Simulation summary

- tetragonal Mg₂Ta₂Sc [I4/mmm]: optPBE-vdW computed electronic band gap 0.00 eV
- orthorhombic Ni₂S [Cmcm]: rVV10 density of states within about 0.2 eV of the Fermi energy 1.065 states/eV per atom
- tetragonal Mg₂HfAl [P4/mmm]: HSE06 lowest zone-center optical phonon frequency (negative if imaginary) 183.8 1/cm
- orthorhombic Pt₄Cu₃Ag₂ [Imm2]: PET-OMat-S (machine-learned potential) G_VRH 49.02 GPa, Hill-averaged Young's modulus 133.7 GPa, VRH Poisson's ratio 0.364, polycrystalline longitudinal elastic wave velocity vl 3.950 km s⁻¹, shear sound speed (polycrystalline) 1.826 km s⁻¹, Debye temperature from elastic wave velocities 248.9 K